First-principles data

compound & space group & case & functional & atomic volume [Å³ per atom] \\
\hline
La2ScAlO6 & P4/mmm & at 20 GPa & PET-OMAD-S (machine-learned potential) & 11.0 \\